Computed values

Calculations on Mg4MnCd3S4Te4 (Cm) (+4.5% uniaxial strain along [010], other dimensions held) with TPSSh yield a total magnetic moment per atom of 0.31 μ_B/atom.